Computed values

formula & space group & system & functional & result \\
\hline
Fe-Co-Ga compound FeCo5Ga2 & P4/mmm, No. 123 & - & DFT (r2SCAN) & density 8.84 g/cm³; energy relative to competing phases -3 meV/atom; cohesive energy Ec 4.42 eV/atom; DOS(EF) 0.28 per eV per atom \\
NaGaTe2 (sodium gallium telluride) & I4/mcm, No. 140 & - & hybrid DFT (HSE06) & calculated smallest direct gap 1.10 eV; calculated band-gap energy (incl. SOC) 0.83 eV; density 4.98 g/cm³; energy relative to competing phases 9 meV/atom \\
Sr3Ni2O5 & Immm & - & r²SCAN+U+rVV10 & compression modulus 127 GPa \\
Ti4CO5 & C2/m, No. 12 & - & r²SCAN, from the optical spectrum & Drude plasma energy ħω_p 2.49 eV \\
Ba3SbBO3 & P6_3/mmc, No. 194 & - & phonons at Γ and the response to a field (r²SCAN+rVV10) & static dielectric constant used in AMSET 12.6; effective polar-optical-phonon (POP) energy 29 meV \\
Pr6P5 (praseodymium phosphide) & C2/m, No. 12 & - & DFT (r2SCAN) & average volume per atom 28.5 Å^3/atom \\
SrIr4B4 (strontium iridium boride) & P4_2/n, No. 86 & (310) slab & DFT (r2SCAN) & vacuum work function 4.37 eV \\
Sc-Pd-Cu compound Sc3PdCu8 & R-3m, No. 166 & - & DFT (r2SCAN) & magnetic moment per atom 0.00 Bohr magnetons per atom \\